Relaxed structures from a DFT study of the reaction O-AlMe2* + N2O → O-AlMe(OMe)* + N2 (oxidant's insertion; following O-H* + AlMe3 → O-AlMe2* + CH4; the grafted Al is bonded to one O and one OH of the surface) on hydroxylated α-Al2O3(0001), with 15.3 bridging OH per nm²

They can include metastable forms and reference structures, such as a clean host or a free molecule. Learned potentials proposed many of the starting structures, and made any amorphous part.

A slab (Al50C2H26N2O85), relaxed in r2SCAN+rVV10 with the first 35 atoms held:
165
Lattice="12.5758 0 0 -6.2879 10.891 0 0 0 25" pbc="T T F"
Al 0.001 0 6
Al 8.085 1.556 6
Al 3.594 3.112 6
Al -0.897 4.668 6
Al 7.187 6.224 6
Al 2.696 7.78 6
Al -1.796 9.335 6
O 11.002 0.59 6.137
O 1.299 1.069 6.137
O 3.871 1.453 6.137
O 6.511 2.146 6.137
O 9.383 2.625 6.137
O -0.621 3.009 6.137
O 2.019 3.702 6.137
O 4.892 4.181 6.137
O 7.464 4.565 6.137
O -2.472 5.258 6.137
O 0.401 5.737 6.137
O 2.972 6.121 6.137
O 5.612 6.814 6.137
O -4.091 7.293 6.137
O -1.519 7.677 6.137
O 1.121 8.369 6.137
O 3.994 8.848 6.137
O 6.565 9.233 6.137
O -3.37 9.925 6.137
O -0.498 10.404 6.137
O 2.074 10.788 6.137
Al 5.39 1.038 7.002
Al 0.899 2.594 7.002
Al 8.984 4.149 7.002
Al 4.492 5.705 7.002
Al 0.001 7.261 7.002
Al -4.49 8.817 7.002
Al 3.594 10.373 7.002
Al 2.695 0.519 7.283
Al 10.78 2.073 7.28
Al 6.29 3.63 7.281
Al 1.798 5.189 7.281
Al -2.695 6.743 7.278
Al 5.39 8.299 7.282
Al 0.901 9.854 7.28
O 4.275 0.068 8.284
O 6.788 0.558 8.278
O 9.598 0.931 8.278
O -0.212 1.621 8.278
O 2.298 2.122 8.289
O 5.108 2.491 8.286
O 7.867 3.174 8.282
O 10.378 3.669 8.271
O 0.62 4.046 8.283
O 3.38 4.728 8.284
O 5.89 5.221 8.281
O 8.697 5.599 8.277
O -1.119 6.29 8.271
O 1.4 6.784 8.277
O 4.208 7.152 8.279
O 6.972 7.845 8.278
O -3.092 8.34 8.276
O -0.285 8.713 8.279
O 2.476 9.399 8.279
O 4.994 9.894 8.275
O -4.773 10.271 8.279
Al -0.907 4.666 9.137
Al 7.189 6.223 9.149
Al 0.002 0 9.151
Al 8.088 1.549 9.153
Al 3.601 3.112 9.157
Al 2.699 7.782 9.164
Al -1.799 9.335 9.153
Al 5.391 1.032 9.613
Al 0.898 2.598 9.617
Al 8.975 4.144 9.611
Al 4.495 5.706 9.61
Al -0.009 7.274 9.6
Al -4.491 8.817 9.611
Al 3.592 10.365 9.613
O -0.635 3.228 10.441
O 0.188 5.64 10.436
O 8.361 0.113 10.464
O 11.19 0.475 10.462
O 1.119 0.972 10.471
O 3.866 1.678 10.468
O 6.697 2.026 10.469
O 9.195 2.514 10.465
O 2.22 3.614 10.501
O 4.699 4.083 10.502
O 7.461 4.784 10.467
O -2.296 5.141 10.461
O 2.971 6.32 10.459
O 5.808 6.7 10.453
O 8.304 7.186 10.463
O -1.525 7.898 10.457
O 1.306 8.235 10.476
O 3.801 8.735 10.454
O 6.569 9.461 10.459
O -3.185 9.811 10.471
O -0.678 10.293 10.468
Al 1.736 5.23 11.324
Al 2.697 0.51 11.395
Al 10.78 2.066 11.385
Al 6.304 3.618 11.387
Al -2.69 6.737 11.388
Al 5.39 8.305 11.373
Al 0.913 9.834 11.391
Al 12.557 0.02 11.725
Al 8.066 1.563 11.729
Al 3.578 3.11 11.738
Al -0.931 4.672 11.704
Al 7.167 6.251 11.718
Al -1.805 9.343 11.722
Al 2.661 7.748 11.766
O 0.637 4.183 12.485
O 4.262 7.332 12.508
O 6.948 0.427 12.619
H 4.836 0.599 12.602
O 9.61 1.095 12.562
O -0.42 1.545 12.62
O 2.457 2 12.629
H 0.326 2.167 12.635
O 5.134 2.63 12.556
O 7.665 3.093 12.628
O -2.044 3.55 12.603
O 6.032 5.111 12.611
O 8.703 5.765 12.567
O -1.31 6.193 12.615
O 6.771 7.77 12.617
O -2.929 8.216 12.616
O -0.262 8.854 12.56
O 2.275 9.296 12.629
O 5.137 9.787 12.597
O -4.765 10.44 12.575
O -2.204 10.873 12.617
H 8.424 3.701 12.653
H 4.203 5.103 12.702
O 1.684 6.542 12.684
H -0.554 6.804 12.657
H 7.526 8.382 12.653
H 3.049 9.885 12.651
O 3.348 4.623 12.836
H 7.351 0.118 13.435
H -1.671 3.279 13.446
H 0.702 4.365 13.431
H 6.416 4.835 13.448
H 4.443 7.481 13.436
H -2.533 7.93 13.442
H 5.485 9.487 13.44
H 9.794 1.314 13.475
H 2.834 1.73 13.471
H 5.3 2.836 13.476
H 8.87 6.025 13.473
H -0.088 9.068 13.477
H -4.627 10.716 13.481
Al 2.433 5.721 14.076
H 4.753 6.494 15.083
H 1.23 3.581 15.154
H 0.134 4.962 15.201
H 3.552 7.777 15.236
O 4.108 1.295 15.337
C 1.192 4.673 15.253
C 3.69 6.688 15.273
N 4.795 0.336 15.351
N -0.833 10.317 15.378
H 1.5 4.886 16.281
H 3.517 6.404 16.315

A slab (Al50C2H26N2O85), relaxed in r2SCAN+rVV10 with the first 35 atoms held:
165
Lattice="12.5758 0 0 -6.2879 10.891 0 0 0 25" pbc="T T F"
Al 0.001 0 6
Al 8.085 1.556 6
Al 3.594 3.112 6
Al -0.897 4.668 6
Al 7.187 6.224 6
Al 2.696 7.78 6
Al -1.796 9.335 6
O 11.002 0.59 6.137
O 1.299 1.069 6.137
O 3.871 1.453 6.137
O 6.511 2.146 6.137
O 9.383 2.625 6.137
O -0.621 3.009 6.137
O 2.019 3.702 6.137
O 4.892 4.181 6.137
O 7.464 4.565 6.137
O -2.472 5.258 6.137
O 0.401 5.737 6.137
O 2.972 6.121 6.137
O 5.612 6.814 6.137
O -4.091 7.293 6.137
O -1.519 7.677 6.137
O 1.121 8.369 6.137
O 3.994 8.848 6.137
O 6.565 9.233 6.137
O -3.37 9.925 6.137
O -0.498 10.404 6.137
O 2.074 10.788 6.137
Al 5.39 1.038 7.002
Al 0.899 2.594 7.002
Al 8.984 4.149 7.002
Al 4.492 5.705 7.002
Al 0.001 7.261 7.002
Al -4.49 8.817 7.002
Al 3.594 10.373 7.002
Al 2.695 0.519 7.283
Al 10.78 2.073 7.28
Al 6.29 3.631 7.281
Al 1.798 5.189 7.281
Al -2.695 6.743 7.278
Al 5.39 8.299 7.282
Al 0.9 9.854 7.28
O 4.275 0.068 8.285
O 6.787 0.558 8.278
O 9.598 0.931 8.277
O -0.212 1.621 8.278
O 2.299 2.122 8.289
O 5.108 2.491 8.286
O 7.867 3.174 8.281
O 10.378 3.669 8.271
O 0.62 4.046 8.284
O 3.38 4.729 8.284
O 5.89 5.221 8.28
O 8.697 5.599 8.277
O -1.12 6.29 8.272
O 1.4 6.784 8.278
O 4.207 7.152 8.279
O 6.972 7.845 8.277
O -3.092 8.34 8.277
O -0.285 8.713 8.28
O 2.476 9.399 8.278
O 4.994 9.894 8.275
O -4.772 10.271 8.279
Al -0.907 4.665 9.138
Al 7.189 6.223 9.149
Al 0.002 0 9.151
Al 8.088 1.549 9.15
Al 3.601 3.112 9.156
Al 2.698 7.782 9.163
Al -1.799 9.335 9.154
Al 5.39 1.032 9.615
Al 0.899 2.597 9.617
Al 8.975 4.144 9.61
Al 4.495 5.707 9.61
Al -0.01 7.273 9.601
Al -4.491 8.817 9.612
Al 3.593 10.366 9.613
O -0.635 3.228 10.442
O 0.189 5.64 10.438
O 8.36 0.113 10.461
O 11.191 0.475 10.461
O 1.12 0.971 10.472
O 3.867 1.678 10.469
O 6.696 2.026 10.469
O 9.196 2.513 10.462
O 2.22 3.612 10.502
O 4.698 4.083 10.499
O 7.46 4.784 10.466
O -2.297 5.141 10.463
O 2.97 6.32 10.459
O 5.808 6.701 10.452
O 8.304 7.186 10.463
O -1.524 7.899 10.46
O 1.305 8.236 10.476
O 3.8 8.736 10.454
O 6.568 9.461 10.458
O -3.183 9.812 10.471
O -0.678 10.294 10.471
Al 1.737 5.229 11.326
Al 2.699 0.509 11.395
Al 10.781 2.065 11.385
Al 6.302 3.619 11.385
Al -2.69 6.737 11.388
Al 5.39 8.305 11.372
Al 0.913 9.837 11.39
Al 12.557 0.021 11.726
Al 8.069 1.562 11.722
Al 3.58 3.109 11.737
Al -0.931 4.671 11.705
Al 7.165 6.249 11.718
Al -1.807 9.347 11.727
Al 2.661 7.749 11.764
O 0.638 4.183 12.487
O 4.261 7.334 12.508
O 6.957 0.429 12.627
O 9.612 1.095 12.557
O -0.42 1.545 12.62
O 2.457 2.001 12.63
H 0.327 2.166 12.637
O 5.133 2.636 12.565
O 7.674 3.099 12.612
O -2.045 3.549 12.605
H 8.431 3.711 12.623
O 6.026 5.112 12.605
O 8.701 5.764 12.57
O -1.31 6.192 12.617
O 6.771 7.77 12.617
O -2.933 8.214 12.612
H 7.525 8.381 12.647
O -0.263 8.856 12.562
O 2.275 9.298 12.629
O 5.136 9.787 12.596
H 3.05 9.886 12.649
O -4.764 10.436 12.567
O -2.212 10.869 12.63
H 4.831 0.591 12.658
H 4.198 5.108 12.694
O 1.684 6.546 12.685
H -0.554 6.801 12.656
O 3.344 4.625 12.831
H 7.386 0.115 13.428
H -1.675 3.268 13.445
H 0.699 4.369 13.433
H 4.444 7.481 13.436
H -2.546 7.935 13.445
H 5.479 9.49 13.442
H 9.785 1.295 13.477
H 2.838 1.708 13.461
H 5.29 2.886 13.476
H 6.374 4.846 13.461
H 8.859 6.034 13.474
H -0.079 9.076 13.475
H -4.604 10.667 13.482
Al 2.436 5.724 14.075
H 4.768 6.483 15.068
H 1.225 3.603 15.182
H 0.121 4.977 15.178
O 6.455 3.381 15.324
C 1.18 4.697 15.256
C 3.706 6.675 15.271
H 3.568 7.764 15.253
N 8.263 1.955 15.412
N 7.383 2.651 15.359
H 1.468 4.935 16.284
H 3.544 6.375 16.311

A slab (Al50C2H26N2O85), relaxed in r2SCAN+rVV10 with the first 35 atoms held:
165
Lattice="12.5758 0 0 -6.2879 10.891 0 0 0 25" pbc="T T F"
Al 0.001 0 6
Al 8.085 1.556 6
Al 3.594 3.112 6
Al -0.897 4.668 6
Al 7.187 6.224 6
Al 2.696 7.78 6
Al -1.796 9.335 6
O 11.002 0.59 6.137
O 1.299 1.069 6.137
O 3.871 1.453 6.137
O 6.511 2.146 6.137
O 9.383 2.625 6.137
O -0.621 3.009 6.137
O 2.019 3.702 6.137
O 4.892 4.181 6.137
O 7.464 4.565 6.137
O -2.472 5.258 6.137
O 0.401 5.737 6.137
O 2.972 6.121 6.137
O 5.612 6.814 6.137
O -4.091 7.293 6.137
O -1.519 7.677 6.137
O 1.121 8.369 6.137
O 3.994 8.848 6.137
O 6.565 9.233 6.137
O -3.37 9.925 6.137
O -0.498 10.404 6.137
O 2.074 10.788 6.137
Al 5.39 1.038 7.002
Al 0.899 2.594 7.002
Al 8.984 4.149 7.002
Al 4.492 5.705 7.002
Al 0.001 7.261 7.002
Al -4.49 8.817 7.002
Al 3.594 10.373 7.002
Al 2.695 0.519 7.283
Al 10.78 2.073 7.28
Al 6.29 3.63 7.281
Al 1.798 5.189 7.281
Al -2.695 6.743 7.278
Al 5.39 8.299 7.282
Al 0.9 9.854 7.28
O 4.275 0.067 8.284
O 6.788 0.558 8.277
O 9.598 0.931 8.278
O -0.213 1.621 8.278
O 2.298 2.121 8.288
O 5.108 2.491 8.285
O 7.868 3.175 8.281
O 10.378 3.669 8.271
O 0.62 4.046 8.283
O 3.379 4.729 8.284
O 5.89 5.221 8.28
O 8.697 5.599 8.277
O -1.119 6.29 8.272
O 1.4 6.784 8.278
O 4.207 7.153 8.279
O 6.972 7.845 8.278
O -3.092 8.34 8.277
O -0.285 8.713 8.28
O 2.476 9.399 8.279
O 4.994 9.894 8.275
O -4.773 10.271 8.279
Al -0.906 4.666 9.137
Al 7.189 6.223 9.149
Al 0.002 0 9.151
Al 8.088 1.549 9.152
Al 3.6 3.111 9.156
Al 2.698 7.782 9.164
Al -1.798 9.335 9.154
Al 5.39 1.032 9.614
Al 0.899 2.597 9.617
Al 8.975 4.145 9.611
Al 4.495 5.706 9.609
Al -0.009 7.273 9.601
Al -4.491 8.817 9.612
Al 3.592 10.366 9.613
O -0.635 3.228 10.441
O 0.191 5.64 10.439
O 8.361 0.114 10.463
O 11.19 0.476 10.463
O 1.119 0.971 10.473
O 3.865 1.677 10.467
O 6.698 2.028 10.464
O 9.196 2.515 10.464
O 2.219 3.611 10.5
O 4.698 4.082 10.497
O 7.46 4.784 10.466
O -2.295 5.142 10.461
O 2.971 6.322 10.46
O 5.807 6.7 10.453
O 8.303 7.185 10.463
O -1.524 7.898 10.46
O 1.305 8.237 10.477
O 3.8 8.737 10.455
O 6.568 9.461 10.458
O -3.184 9.811 10.47
O -0.679 10.293 10.47
Al 1.742 5.228 11.328
Al 2.699 0.509 11.396
Al 10.78 2.066 11.384
Al 6.302 3.618 11.385
Al -2.691 6.736 11.388
Al 5.39 8.305 11.371
Al 0.912 9.838 11.391
Al 12.557 0.021 11.726
Al 8.066 1.565 11.726
Al 3.579 3.107 11.735
Al -0.93 4.673 11.702
Al 7.165 6.249 11.718
Al -1.808 9.347 11.727
Al 2.66 7.752 11.766
O 0.638 4.183 12.487
O 4.261 7.333 12.511
O 6.944 0.43 12.611
H 4.832 0.588 12.649
O 9.608 1.096 12.563
O -0.421 1.545 12.622
O 2.458 2.001 12.632
H 0.326 2.166 12.636
O 5.134 2.634 12.55
O 7.664 3.094 12.626
O -2.043 3.551 12.603
O 6.026 5.112 12.608
O 8.702 5.763 12.567
O -1.31 6.191 12.617
O 6.77 7.77 12.617
O -2.934 8.214 12.611
H 7.525 8.38 12.648
O -0.265 8.855 12.563
O 2.273 9.299 12.632
O 5.137 9.786 12.598
O -4.764 10.437 12.569
O -2.212 10.869 12.628
H 8.42 3.705 12.651
H 4.194 5.109 12.68
O 1.682 6.549 12.689
H -0.554 6.803 12.656
H 3.044 9.891 12.654
O 3.335 4.632 12.808
H 7.334 0.145 13.441
H -1.668 3.277 13.444
H 0.694 4.369 13.433
H 6.396 4.829 13.448
H 4.449 7.492 13.435
H -2.55 7.935 13.446
H 5.492 9.486 13.439
H 9.789 1.323 13.474
H 2.845 1.721 13.466
H 5.318 2.809 13.472
H 8.867 6.018 13.474
H -0.08 9.078 13.475
H -4.604 10.678 13.481
Al 2.439 5.718 14.068
H 4.774 6.434 15.08
H 1.223 3.599 15.181
H 0.128 4.979 15.178
H 3.606 7.745 15.234
C 1.185 4.693 15.258
C 3.716 6.653 15.274
O 4.23 3.188 15.457
H 1.465 4.933 16.289
H 3.535 6.387 16.32
N 4.066 3.498 16.587
N 3.906 3.793 17.659

A slab (Al50C2H26N2O85), relaxed in r2SCAN+rVV10 with the first 35 atoms held:
165
Lattice="12.5758 0 0 -6.2879 10.891 0 0 0 25" pbc="T T F"
Al 0.001 0 6
Al 8.085 1.556 6
Al 3.594 3.112 6
Al -0.897 4.668 6
Al 7.187 6.224 6
Al 2.696 7.78 6
Al -1.796 9.335 6
O 11.002 0.59 6.137
O 1.299 1.069 6.137
O 3.871 1.453 6.137
O 6.511 2.146 6.137
O 9.383 2.625 6.137
O -0.621 3.009 6.137
O 2.019 3.702 6.137
O 4.892 4.181 6.137
O 7.464 4.565 6.137
O -2.472 5.258 6.137
O 0.401 5.737 6.137
O 2.972 6.121 6.137
O 5.612 6.814 6.137
O -4.091 7.293 6.137
O -1.519 7.677 6.137
O 1.121 8.369 6.137
O 3.994 8.848 6.137
O 6.565 9.233 6.137
O -3.37 9.925 6.137
O -0.498 10.404 6.137
O 2.074 10.788 6.137
Al 5.39 1.038 7.002
Al 0.899 2.594 7.002
Al 8.984 4.149 7.002
Al 4.492 5.705 7.002
Al 0.001 7.261 7.002
Al -4.49 8.817 7.002
Al 3.594 10.373 7.002
Al 2.695 0.519 7.283
Al 10.78 2.073 7.28
Al 6.29 3.631 7.281
Al 1.798 5.189 7.281
Al -2.695 6.743 7.278
Al 5.39 8.299 7.282
Al 0.9 9.854 7.28
O 4.275 0.068 8.285
O 6.787 0.558 8.278
O 9.598 0.931 8.277
O -0.212 1.621 8.278
O 2.299 2.122 8.289
O 5.108 2.491 8.286
O 7.867 3.174 8.281
O 10.378 3.669 8.271
O 0.62 4.046 8.284
O 3.38 4.729 8.284
O 5.89 5.221 8.28
O 8.697 5.599 8.277
O -1.119 6.29 8.272
O 1.4 6.784 8.278
O 4.207 7.152 8.279
O 6.972 7.845 8.278
O -3.092 8.34 8.277
O -0.285 8.713 8.28
O 2.476 9.399 8.278
O 4.994 9.894 8.275
O -4.772 10.271 8.279
Al -0.907 4.665 9.138
Al 7.189 6.223 9.149
Al 0.002 0 9.151
Al 8.088 1.549 9.15
Al 3.6 3.112 9.157
Al 2.698 7.782 9.163
Al -1.799 9.335 9.154
Al 5.39 1.032 9.614
Al 0.898 2.597 9.617
Al 8.975 4.144 9.61
Al 4.495 5.707 9.61
Al -0.01 7.273 9.601
Al -4.491 8.817 9.612
Al 3.593 10.365 9.613
O -0.635 3.229 10.442
O 0.189 5.64 10.438
O 8.36 0.113 10.461
O 11.19 0.475 10.461
O 1.119 0.971 10.471
O 3.867 1.678 10.47
O 6.696 2.026 10.469
O 9.196 2.513 10.461
O 2.22 3.612 10.502
O 4.698 4.083 10.499
O 7.46 4.784 10.466
O -2.297 5.141 10.463
O 2.97 6.32 10.459
O 5.807 6.701 10.452
O 8.304 7.186 10.463
O -1.524 7.899 10.46
O 1.305 8.236 10.477
O 3.8 8.735 10.454
O 6.568 9.46 10.458
O -3.183 9.811 10.47
O -0.678 10.295 10.471
Al 1.737 5.229 11.326
Al 2.699 0.509 11.395
Al 10.781 2.065 11.386
Al 6.302 3.619 11.385
Al -2.69 6.737 11.389
Al 5.39 8.305 11.372
Al 0.913 9.837 11.39
Al 12.557 0.02 11.726
Al 8.07 1.561 11.722
Al 3.58 3.108 11.738
Al -0.931 4.671 11.705
Al 7.165 6.249 11.718
Al -1.807 9.348 11.727
Al 2.661 7.749 11.765
O 0.638 4.183 12.487
O 4.261 7.333 12.508
O 6.958 0.429 12.628
O 9.611 1.095 12.557
O -0.42 1.545 12.62
O 2.454 2.001 12.627
H 0.328 2.166 12.636
O 5.134 2.635 12.566
O 7.675 3.099 12.612
O -2.045 3.549 12.605
H 8.431 3.711 12.622
O 6.026 5.112 12.605
O 8.701 5.764 12.57
O -1.31 6.192 12.617
O 6.77 7.769 12.617
O -2.933 8.214 12.612
H 7.524 8.381 12.647
O -0.263 8.857 12.563
O 2.275 9.297 12.629
O 5.135 9.787 12.596
H 3.05 9.885 12.65
O -4.764 10.435 12.567
O -2.213 10.87 12.63
H 4.829 0.592 12.658
H 4.199 5.107 12.693
O 1.684 6.545 12.685
H -0.554 6.801 12.656
O 3.345 4.624 12.831
H 7.388 0.114 13.428
H -1.673 3.268 13.445
H 0.699 4.369 13.433
H 4.444 7.481 13.435
H -2.545 7.935 13.445
H 5.478 9.49 13.442
H 9.78 1.298 13.477
H 2.828 1.707 13.461
H 5.292 2.884 13.477
H 6.375 4.847 13.461
H 8.858 6.034 13.474
H -0.081 9.08 13.476
H -4.604 10.664 13.482
Al 2.437 5.724 14.075
H 4.767 6.489 15.07
H 1.235 3.598 15.179
H 0.125 4.967 15.182
H 3.563 7.767 15.25
O 6.499 3.405 15.334
C 1.185 4.691 15.256
C 3.704 6.678 15.271
N 8.285 1.951 15.404
N 7.414 2.659 15.361
H 1.475 4.928 16.284
H 3.542 6.38 16.311

A slab (Al50C2H26O84), relaxed in r2SCAN+rVV10 with the first 35 atoms held:
162
Lattice="12.5758 0 0 -6.2879 10.891 0 0 0 25" pbc="T T F"
Al 0.001 0 6
Al 8.085 1.556 6
Al 3.594 3.112 6
Al -0.897 4.668 6
Al 7.187 6.224 6
Al 2.696 7.78 6
Al -1.796 9.335 6
O 11.002 0.59 6.137
O 1.299 1.069 6.137
O 3.871 1.453 6.137
O 6.511 2.146 6.137
O 9.383 2.625 6.137
O -0.621 3.009 6.137
O 2.019 3.702 6.137
O 4.892 4.181 6.137
O 7.464 4.565 6.137
O -2.472 5.258 6.137
O 0.401 5.737 6.137
O 2.972 6.121 6.137
O 5.612 6.814 6.137
O -4.091 7.293 6.137
O -1.519 7.677 6.137
O 1.121 8.369 6.137
O 3.994 8.848 6.137
O 6.565 9.233 6.137
O -3.37 9.925 6.137
O -0.498 10.404 6.137
O 2.074 10.788 6.137
Al 5.39 1.038 7.002
Al 0.899 2.594 7.002
Al 8.984 4.149 7.002
Al 4.492 5.705 7.002
Al 0.001 7.261 7.002
Al -4.49 8.817 7.002
Al 3.594 10.373 7.002
Al 2.695 0.517 7.281
Al 10.778 2.073 7.282
Al 6.291 3.63 7.279
Al 1.796 5.191 7.28
Al -2.694 6.743 7.281
Al 5.39 8.298 7.281
Al 0.899 9.854 7.283
O 4.272 0.068 8.284
O 6.786 0.559 8.279
O 9.598 0.933 8.279
O -0.217 1.624 8.287
O 2.295 2.116 8.281
O 5.104 2.486 8.276
O 7.871 3.174 8.282
O 10.388 3.664 8.282
O 0.611 4.043 8.282
O 3.374 4.732 8.275
O 5.894 5.226 8.272
O 8.703 5.597 8.277
O -1.112 6.289 8.282
O 1.399 6.784 8.281
O 4.212 7.158 8.273
O 6.972 7.844 8.279
O -3.094 8.34 8.275
O -0.285 8.715 8.276
O 2.48 9.403 8.28
O 4.992 9.895 8.277
O -4.778 10.27 8.28
Al 3.596 3.115 9.136
Al 8.086 1.551 9.155
Al -0.899 4.67 9.151
Al 7.193 6.219 9.15
Al 2.702 7.788 9.166
Al -1.796 9.332 9.154
Al 6.283 10.888 9.151
Al 5.385 1.037 9.613
Al 0.894 2.592 9.609
Al 8.983 4.141 9.613
Al 4.503 5.71 9.599
Al 0.001 7.269 9.614
Al -4.498 8.814 9.61
Al 3.586 10.368 9.618
O 4.712 4.066 10.438
O 2.989 6.363 10.43
O 8.356 0.123 10.466
O 11.181 0.476 10.472
O 1.101 0.963 10.473
O 3.849 1.682 10.468
O 6.69 2.034 10.467
O 9.203 2.517 10.475
O -0.595 3.227 10.513
O 2.177 3.603 10.478
O 7.465 4.783 10.46
O -2.279 5.131 10.457
O 0.224 5.616 10.471
O 5.805 6.694 10.459
O 8.301 7.183 10.459
O -1.527 7.905 10.451
O 1.304 8.264 10.463
O 3.802 8.745 10.474
O 6.555 9.447 10.462
O -3.195 9.814 10.466
O -0.695 10.303 10.471
Al 1.843 5.266 11.334
Al 2.677 0.513 11.374
Al 10.783 2.066 11.409
Al 6.291 3.626 11.388
Al -2.694 6.738 11.37
Al 5.377 8.275 11.392
Al 0.897 9.853 11.393
Al 8.061 1.573 11.729
Al 3.584 3.137 11.687
Al -0.904 4.682 11.723
Al 7.169 6.235 11.722
Al -1.829 9.369 11.732
Al 6.241 10.864 11.72
Al 2.645 7.784 11.779
O 3.182 4.656 12.529
O 4.223 7.302 12.549
O 4.033 0.018 12.618
O 6.923 0.449 12.599
O 9.604 1.105 12.577
O 2.364 2.081 12.618
O 5.092 2.654 12.569
O 7.657 3.096 12.625
O -2.01 3.555 12.622
O 6.037 5.105 12.599
H 3.9 5.301 12.641
O 8.715 5.759 12.557
O -1.314 6.222 12.557
O 1.584 6.633 12.617
H -0.6 6.883 12.575
O 6.767 7.755 12.622
O -2.946 8.224 12.607
H 7.526 8.36 12.642
O -0.286 8.883 12.554
O 2.257 9.327 12.639
O 5.121 9.749 12.608
O -4.773 10.449 12.556
H 4.792 0.626 12.654
O -0.438 1.481 12.66
H 0.415 1.931 12.684
H 8.4 3.721 12.651
H 3.017 9.932 12.663
O 0.627 4.368 12.832
H 1.085 3.515 12.925
H 6.403 4.833 13.444
H -2.571 7.941 13.446
H 7.26 0.168 13.452
H 9.759 1.34 13.492
H 2.735 1.799 13.461
H 5.229 2.939 13.473
H -1.654 3.312 13.48
H 8.895 6 13.466
H 4.388 7.445 13.48
H -0.066 8.99 13.479
H 5.473 9.471 13.456
H -4.57 10.587 13.48
Al 1.251 5.723 14.095
H -0.701 7.36 14.857
H 2.738 3.877 15.148
H 3.619 5.381 15.126
C -0.191 6.469 15.238
C 2.623 4.957 15.304
H -0.983 5.724 15.393
H 0.198 6.715 16.231
H 2.39 5.108 16.362

A slab (Al50C2H26O85), relaxed in r2SCAN+rVV10 with the first 35 atoms held:
163
Lattice="12.5758 0 0 -6.2879 10.891 0 0 0 25" pbc="T T F"
Al 0.001 0 6
Al 8.085 1.556 6
Al 3.594 3.112 6
Al -0.897 4.668 6
Al 7.187 6.224 6
Al 2.696 7.78 6
Al -1.796 9.335 6
O 11.002 0.59 6.137
O 1.299 1.069 6.137
O 3.871 1.453 6.137
O 6.511 2.146 6.137
O 9.383 2.625 6.137
O -0.621 3.009 6.137
O 2.019 3.702 6.137
O 4.892 4.181 6.137
O 7.464 4.565 6.137
O -2.472 5.258 6.137
O 0.401 5.737 6.137
O 2.972 6.121 6.137
O 5.612 6.814 6.137
O -4.091 7.293 6.137
O -1.519 7.677 6.137
O 1.121 8.369 6.137
O 3.994 8.848 6.137
O 6.565 9.233 6.137
O -3.37 9.925 6.137
O -0.498 10.404 6.137
O 2.074 10.788 6.137
Al 5.39 1.038 7.002
Al 0.899 2.594 7.002
Al 8.984 4.149 7.002
Al 4.492 5.705 7.002
Al 0.001 7.261 7.002
Al -4.49 8.817 7.002
Al 3.594 10.373 7.002
Al 2.695 0.519 7.283
Al 10.78 2.073 7.28
Al 6.29 3.631 7.281
Al 1.797 5.188 7.281
Al -2.695 6.743 7.278
Al 5.39 8.299 7.282
Al 0.9 9.854 7.28
O 4.275 0.068 8.284
O 6.788 0.557 8.277
O 9.599 0.931 8.278
O -0.212 1.621 8.277
O 2.298 2.122 8.288
O 5.108 2.491 8.285
O 7.868 3.175 8.281
O 10.378 3.669 8.27
O 0.62 4.046 8.284
O 3.38 4.729 8.285
O 5.89 5.222 8.282
O 8.697 5.599 8.276
O -1.12 6.29 8.271
O 1.4 6.784 8.277
O 4.207 7.153 8.28
O 6.971 7.845 8.279
O -3.093 8.34 8.276
O -0.285 8.713 8.279
O 2.477 9.399 8.279
O 4.993 9.893 8.276
O -4.773 10.271 8.279
Al -0.909 4.666 9.141
Al 7.189 6.223 9.149
Al 0.002 0.001 9.151
Al 8.089 1.549 9.151
Al 3.601 3.111 9.157
Al 2.697 7.781 9.161
Al -1.8 9.335 9.154
Al 5.391 1.031 9.613
Al 0.898 2.599 9.618
Al 8.977 4.144 9.611
Al 4.494 5.705 9.612
Al -0.012 7.275 9.599
Al -4.492 8.817 9.612
Al 3.593 10.366 9.614
O -0.637 3.228 10.438
O 0.186 5.643 10.433
O 8.362 0.112 10.463
O 11.19 0.475 10.463
O 1.12 0.972 10.471
O 3.868 1.678 10.467
O 6.7 2.026 10.463
O 9.195 2.513 10.464
O 2.225 3.614 10.501
O 4.703 4.082 10.5
O 7.46 4.785 10.465
O -2.295 5.14 10.461
O 2.972 6.319 10.465
O 5.803 6.7 10.46
O 8.302 7.185 10.462
O -1.526 7.9 10.457
O 1.306 8.237 10.473
O 3.802 8.735 10.459
O 6.568 9.461 10.46
O -3.185 9.812 10.469
O -0.68 10.293 10.469
Al 1.723 5.225 11.322
Al 2.7 0.511 11.394
Al 10.78 2.068 11.385
Al 6.308 3.615 11.379
Al -2.689 6.734 11.386
Al 5.392 8.306 11.377
Al 0.911 9.836 11.39
Al 12.559 0.026 11.726
Al 8.068 1.562 11.725
Al 3.584 3.111 11.738
Al -0.925 4.671 11.715
Al 7.168 6.251 11.718
Al -1.81 9.345 11.726
Al 2.664 7.755 11.756
O 5.142 2.626 12.548
O 0.638 4.19 12.486
O 4.256 7.338 12.536
O 6.945 0.429 12.612
H 4.835 0.585 12.644
O 9.609 1.093 12.563
O -0.42 1.55 12.619
O 2.463 2.003 12.631
H 0.318 2.185 12.631
O 7.667 3.093 12.624
O -2.049 3.549 12.603
H 8.427 3.699 12.648
O 6.033 5.109 12.611
O 8.702 5.762 12.565
O -1.319 6.195 12.611
O 6.771 7.77 12.619
O -2.938 8.215 12.608
H 7.529 8.378 12.648
O -0.265 8.853 12.56
O 2.272 9.297 12.63
O 5.143 9.788 12.603
O -4.763 10.44 12.569
O -2.212 10.869 12.627
H 4.262 5.075 12.704
O 1.687 6.55 12.678
H -0.562 6.801 12.667
H 3.039 9.894 12.655
O 3.386 4.626 12.84
H 7.337 0.138 13.439
H -1.673 3.292 13.449
H 6.421 4.827 13.444
H -2.557 7.934 13.444
H 5.51 9.496 13.44
H 9.791 1.327 13.473
H 2.845 1.708 13.461
H 5.346 2.797 13.467
H 0.735 4.342 13.46
H 8.882 6.004 13.472
H 4.436 7.558 13.45
H -0.075 9.062 13.474
H -4.6 10.676 13.481
Al 2.497 5.755 14.024
O 1.319 4.77 14.884
H 4.735 6.483 15.186
H 1.362 2.754 15.329
C 3.662 6.643 15.341
H 3.501 7.728 15.36
C 1.657 3.723 15.755
H 2.736 3.68 15.966
H 3.438 6.292 16.353
H 1.14 3.839 16.714
